Computed values

crystal; symmetry; system; method; remark; result
PbLiBr₃; P2₁/m, No. 11; substitutional Zn on the Li site, 1/6 substitution; DFT (PBEsol); doubtful: it relaxed to a cell whose proportions differ from the given one's by over 8%; ΔE_sub 3.21 eV
(110) Ni₃CoSc₄ surface; P4/mmm, No. 123; 11.0 Å thick film; DFT (PBEsol); -; surface energy per unit area 1.56 J/m^2